K4NaH5 (space group R-3m) by DFT (r2SCAN) -> electron density of states mass 1.4 m_e, effective density of conduction states at 300 K 4.1e+19 per cm³, distance to the next conduction band 0.26 eV, hole mass 8.9 m_e, hole density of states mass 14 m_e, effective density of valence states at 300 K 1.4e+21 per cm³
Ba2DyAg5S6 (space group C2/m) by DFT (r2SCAN) -> electron density of states mass 0.62 m_e, effective density of conduction states at 300 K 1.2e+19 per cm³, distance to the next conduction band 0.66 eV, hole mass 1.1 m_e, hole density of states mass 1.1 m_e, effective density of valence states at 300 K 3e+19 per cm³